DFT results

r2SCAN+rVV10 gives a vacuum-separated ZrO2 (100) slab containing 8 cation planes and constructed from the tetragonal structure (space group P42/nmc) (1 oxygen per 37 Å² of each face exchanged for 2 chlorine apiece, indices for lattice parameters 3.6, 3.6 and 5.2 Å) (remark: not checked against measurements) a bulk-referenced out-of-plane strain between cation planes 1 and 2 (labeled from the surface, two-face average) of -13.1 %, a bulk-referenced out-of-plane strain between cation planes 2 and 3 (labeled from the surface, two-face average) of 7.8 %, a bulk-referenced out-of-plane strain between cation planes 3 and 4 (labeled from the surface, two-face average) of -2.6 % and a bulk-referenced out-of-plane strain between cation planes 4 and 5 (labeled from the surface, two-face average) of 2.2 %. r2SCAN+rVV10 predicts that a free-standing (001) film of 8 cation layers cut from polar orthorhombic (Pca21) HfO2 (polar axis c, with 2 H2O taken up on each face and 1 × (H⁺ taken off on the positive face and H⁺ added on the negative face) per 26 Å² cell) (remark: not checked against measurements) has an interlayer relaxation between cation layers 1 and 2 relative to the bulk (numbered from the positive polar surface) of -0.2 %, an interlayer relaxation between cation layers 2 and 3 relative to the bulk (numbered from the positive polar surface) of -0.6 %, an interlayer relaxation between cation layers 3 and 4 relative to the bulk (numbered from the positive polar surface) of -0.3 %, an interlayer relaxation between cation layers 4 and 5 relative to the bulk (numbered from the positive polar surface) of -0.2 %, an interlayer relaxation between cation layers 5 and 6 relative to the bulk (numbered from the positive polar surface) of -0.2 % and an interlayer relaxation between cation layers 6 and 7 relative to the bulk (numbered from the positive polar surface) of 0.1 %.